Formula & Symmetry & System & Method & Remark & Result \\
\hline
β-Si3N4 & P63/m & Os on Si's site, net spin 1 μB at charge +1 and 0 μB at charge 0 & hybrid DFT (HSE06) & such values missed their lab check & relaxation energy (charge +1, from the geometry of charge 0) 0.67 eV; Huang Rhys factor (charge +1, from the geometry of charge 0) 14; effective phonon energy (charge +1, along the +1/0 configuration coordinate) 37 meV; relaxation energy (charge 0, from the geometry of charge +1) 0.69 eV; Huang Rhys factor (charge 0, from the geometry of charge +1) 14; effective phonon energy (charge 0, along the +1/0 configuration coordinate) 39 meV \\
thermal ALD of Rh on Rh(111) from Rh(CH2CHCH2)(CO)2, then O2, then NH3 & - & doses: 10 Pa for 2 s then 100 Pa for 10 s then 100 Pa for 10 s, with 5 s purges & a mean-field microkinetic model on rev-vdW-DF2 (worse than guessing on published processes) & this model missed its lab check; depends on steps whose barriers are unknown; the model has no sink for the precursor's carbon, so any that stays limits growth; unlimited, CVD-like growth from an endless supply of gas, with solid C favoured & net Rh growth per cycle (300 °C) 16 atoms/nm²; net Rh growth per cycle (400 °C) 300 atoms/nm² \\
bare TiN(100) & - & reaction [C4H9S]* + SiH2I2 → I* + [C4H9S]SiH2I at a full inhibitor layer of butanethiol (bound by BuSH → C4H9S* + ½ H2; 5.6 per nm²), 1.78 nm² cell, gas at 10 Pa & transition-state theory on optB88-vdW//r2SCAN+rVV10 & not checked against measurements; a higher saddle may lie on the way; an unconfirmed saddle; other bonds change too; the reference layer relaxed to a lower form; with estimated vibrations & Arrhenius activation energy of the reaction from the adsorbed state (400 °C) 1.79 eV; log10 of the rate constant of the reaction from the adsorbed state in s⁻¹ (400 °C) 0.0; log10 of the reverse rate constant in s⁻¹ (400 °C) 2.4; log10 of the reaction probability per collision (400 °C) -15.0 \\
hydroxylated α-Al2O3(0001), with 15.3 bridging OH per nm² & - & band of the O-H stretch of OH bonded to two Al (the higher in wavenumber of 2 such; 2 modes per cell) at the reacting site before the step O-H* + SiH2Cl2 → O-SiH2Cl* + HCl, 1.4 nm² cell & DFT-PBEsol & - & mean length of the stretching bonds 0.968 Å \\
wurtzite-structure GaN containing 25 at.% magnesium and 12.5 at.% niobium relative to total cations & - & zero external stress, random alloy modelled by one Ga$_{30}$Mg$_{12}$Nb$_6$N$_{48}$ SQS & DFT (LDA) & not checked against measurements & electromechanical coupling kt² 6.1 % \\
Si$_2$H$_6$ adsorbed on tetragonal MoSi$_2$(110) with mixed Mo/Si termination & - & - & r2SCAN+rVV10//rev-vdW-DF2 & the same calculation in rev-vdW-DF2 missed its lab check; an adsorbate has partly split & adsorption energy (negative if bound) -2.31 eV; formation energy (against SiH4(g) and H2(g)) -2.19 eV \\
a-HfO$_2$ (6.7 OH/nm²) & - & reaction C2H2N3* + H* → triazole at a full inhibitor layer of 1,2,4-triazole (bound by triazole + OH* → C2H2N3* + H2O; 4.2 per nm²), 1.19 nm² of surface per supercell & transition-state theory on ωB97M-V//r2SCAN+rVV10 & r2SCAN+rVV10 missed its lab check on layers' densities and losses; one patch of a glass that a learned potential made; other bonds change too & Arrhenius activation energy of the forward reaction (250 °C) 1.30 eV; log10 of the rate constant of the forward reaction in s⁻¹ (250 °C) 1.2; log10 of the reverse rate constant in s⁻¹ (250 °C) 4.0; Arrhenius activation energy of desorption of the gaseous product (250 °C) 1.64 eV; log10 of the rate constant of desorption of the gaseous product in s⁻¹ (250 °C) 1.4 \\
amorphous ternary oxide containing indium and zinc in a mole ratio of 1 to 1 & - & In atom (with a share of the trapped electrons; neighbours O at 2.08, 2.18, 2.33 and 2.57 Å; nearest metal Zn at 2.82 Å; 3.64 Å from the defect) at interstitial H (charge -1; as a hydroxyl; nearest metals Zn at 2.4 Å, Zn at 2.4 Å, Zn at 2.5 Å, In at 2.7 Å and In at 3.0 Å) & DFT (r2SCAN) & not checked against measurements; a learned potential made the glass; it may ionize in a larger cell; metals trap two of the electrons, and in HSE06 such forms are almost never as stable as charge +1; without the cell's charged background, about 0.2 eV higher per unit of positive charge; with the core hole its sign may differ & initial-state In 1s binding-energy shift (relative to its element's mean in the defect-free film) 0.11 eV; initial-state In 1s binding-energy shift (relative to the same atom without the defect) 0.05 eV \\
atomic F adsorbed on bare Ge(111), with adatoms and rest atoms (2×2) & - & coverage 0.60 per nm² & r2SCAN+rVV10 & the gap nearly closes, so it's sensitive to the cell and method & net Bader charge on the adsorbate -0.73 e; vacuum level shift on adsorption 0.14 eV; magnitude of the adsorbate's Hirshfeld spin moment 0.00 μB \\
GaN(0001) surface precovered with 3/4 ML OH and 1/4 ML H$_2$O atop Ga, with 7.6 HCl per nm² then adsorbed & - & periodic surface cell, 1.05 nm² in area & r2SCAN+rVV10 & a rebuilt layer, which a real surface needn't reach; from a provisional projection; the polar slab has an unscreened field; the starting surface has a lower form & mean ICOHP of the intact back bonds to N before the modification (surface Ga bonded to 1 Cl of the added atoms) -5.71 eV; mean ICOHP of the intact back bonds to N after the modification (surface Ga bonded to 1 Cl of the added atoms) -5.59 eV \\
H/Si(001)-(2×1) & - & reaction PH3(g) + H* → PH2* + H2(g) (exchange with a surface group; the two bonds swap partners) at a surface Ge atom next to Si, slab model with a 2.36 nm² lateral cell & RPBE//r2SCAN+rVV10 & not checked against measurements & adsorption energy before reaction (negative if bound) 0.21 eV; reaction energy (from the separated reactants to the separated products) -0.11 eV; reaction energy (from the separated reactants to the adsorbed products, before desorption) -0.08 eV; desorption energy of the gaseous product -0.03 eV \\
O vacancy with added H near the amorphous Al$_2$O$_3$/amorphous InGaZnO$_4$ interface & - & 1.5 angstroms inside the InGaZnO$_4$ (amorphous) from interface 1 & hybrid DFT (HSE06) & one site in one model; a nearby site is lower; a lower state of another sort isn't counted; a lower structure may be missing; the passivant doesn't stay bonded at the defect; not checked against measurements & passivation reaction energy (negative if exothermic) exchanging atoms with H2 molecules (Fermi level at mid-gap of amorphous InGaZnO4) -2.05 eV \\
the gas-phase dissociative electron attachment e⁻ + Al(NEt2) → Al⁻ + NEt2 & - & - & PBE0-D3(BJ)//ωB97X-D3(BJ) & not checked against measurements & thermochemical threshold energy at 0 K 3.05 eV \\
rhombohedral yttrium oxyfluoride & No. 166 & P interstitial ($\mathrm{P_{i}}$) & DFT (r2SCAN) & this charge state isn't settled & distance from the P atom to its nearest neighbour, O (charge +5) 1.53 Å; distance from the P atom to its nearest neighbour, O (charge +3) 1.60 Å; distance from the P atom to its nearest neighbour, O (charge +1) 1.69 Å; distance from the P atom to its nearest neighbour, O (charge -1) 1.70 Å; distance from the P atom to its nearest neighbour, Y (charge -3) 2.45 Å \\
substitutional Cl on the O site in amorphous In-Ga-O (In:Ga = 1:2) & - & on a threefold O site with Ga neighbors at 1.87, 1.88 and 2.04 Å in the pristine host, Fermi energy at the conduction band edge, with respect to ½Cl$_2$ and ½O$_2$ & DFT (r2SCAN) & a learned potential made the glass; not checked against measurements; one site in one model & formation energy (charge +1) 2.17 eV; formation energy (charge -1) 3.98 eV \\
gaseous AlEtCl2 & - & name: dichloro(ethyl)aluminium & ωB97M-V//ωB97X-D3(BJ) & - & vertical ionization energy 10.54 eV; adiabatic ionization energy 9.53 eV \\
Σ55 (9-52)[11-2] symmetric tilt grain boundary in fcc Cu & - & - & RPBE & the same calculation in r2SCAN missed its lab check; may depend on the cell's size & grain boundary energy 0.704 J/m² \\
clean C54-TiSi$_2$(001) slab & - & surface Si atom (bonded to 2 Si and 2 Ti, and to N of the adsorbate; 0.2 Å above the adsorbate-free surface's top heavy atom) beside intact adsorbed N2, areal coverage of 0.64 per square nanometer & r2SCAN ΔSCF on r2SCAN+rVV10 geometries & its lab check passed, but had no case like this; the thin slab distorts; the surface is metastable, as it has a lower form; a bond of the surface opens & core-level Si 2p3/2 binding energy (from the Fermi level, calibrated to one measured line) 99.55 eV; core-level Si 2p3/2 binding-energy shift (relative to the substrate's own line) 0.58 eV; initial-state part of the Si 2p3/2 shift (relative to the substrate's own line) 0.52 eV; final-state (screening) part of the Si 2p3/2 shift (relative to the substrate's own line) 0.06 eV \\
a-InGaZnO$_4$ model prepared by cooling at 270 K/ps & - & O atom (bonded to 1 In, 1 Ga and 1 Zn; 2.71 Å from the defect) at interstitial H (charge +1; as a hydroxyl; nearest metals Ga at 2.4 Å, In at 2.6 Å, In at 2.8 Å, Zn at 2.9 Å and Ga at 3.1 Å) & DFT (r2SCAN) & such values missed their lab check; a learned potential made the glass & quadrupole coupling C_Q of ¹⁷O 5.87 MHz; field-gradient asymmetry η 0.66 \\
(10-10) face of AlN with one F adsorbed on each topmost Al site and one H on each topmost N site & - & etch step *AlF + HCl(g) → *AlF-Cl + H (on 1 N) (HCl splitting its H-Cl bond), simulation box with 0.93 nm² in-plane area & HSE06-D3(BJ)//r2SCAN+rVV10 & not checked against measurements; a higher saddle may lie on the way & activation barrier (from the adsorbed state) 2.21 eV; transition-state energy (relative to the separated reactants) 1.77 eV; reverse barrier 1.18 eV \\
Al$_3$Pt$_2$ & No. 164 & Pt vacancy ($\mathrm{V_{Pt}}$) & RPBE + transition-state theory with r2SCAN vibrations & the same calculation in r2SCAN missed its lab check on diffusion in compounds; a lower path may exist & log10 of the defect's own diffusion coefficient in cm²/s at 300 °C (along c) -24.6 \\
gas-phase reaction e + GeCl → Cl⁺ + Ge + 2e & - & - & CCSD(T)//ωB97X-D3(BJ) & not checked against measurements; an atom's spin-orbit lowering may be too small & thermochemical threshold energy at 0 K 16.87 eV \\
In$_2$O$_3$ with an amorphous structure & - & In atom (bonded to 5 O; to 6 O without the defect; 3.41 Å from the defect) at interstitial H (charge -1; as a hydroxyl; nearest metals In at 2.7 Å, In at 2.9 Å, In at 2.9 Å, In at 3.0 Å and In at 3.2 Å) & HSE06 on r2SCAN geometries & such values missed their lab check, which had only other elements; a learned potential made the glass; the structure isn't a minimum in HSE06; it may ionize in a larger cell; metals trap two of the electrons, and in HSE06 such forms are almost never as stable as charge +1; includes a lasting rearrangement of the glass & quadrupole coupling C_Q of ¹¹⁵In 235 MHz \\
decomposition of adsorbed CH$_3$N(C)CH$_2$CHNC to adsorbed CH$_3$N(C)CH$_2$CH and adsorbed CN on Al/Co-terminated CoAl(110) & - & - & rev-vdW-DF2 & not checked against measurements; the program warned about an electronic state & reaction energy (each species adsorbed separately) -0.22 eV \\